{"compound": "hafnium(IV) oxide", "space_group": "Pca21, #29", "system": "Sc(Hf)-Zr(Hf) complex, charge 0, spin 1/2, about C1 symmetry, nucleus: O with 3 Hf at 2.04 to 2.16 Å, 2.74 Å from the atom with the most spin", "method": "r2SCAN on HSE06 geometries", "remark": "the electron may be partly the host's own", "electric quadrupole interaction constant eQV_zz/h of O-17 [MHz]": 2.22, "N↑ − N↓ in the atom's Voronoi cell [electrons]": 0.029}